| Formula | System | Functional | Result |
|---|---|---|---|
| single V atom on freestanding graphene with a H-terminated four-atom hole (one C and its three neighbours), one H on each of 6 rim atoms | at the transition state for passing through | r2SCAN+rVV10 | shortest vanadium–hydrogen distance 2.06 Å |
| gaseous VH(vinyl)3⁻ | triplet, rearranged, anion of: hydridotrivinylvanadium | ωB97X-D3(BJ) | V-H distance (min.) 1.727 Å; V-C distance (min.) 2.086 Å |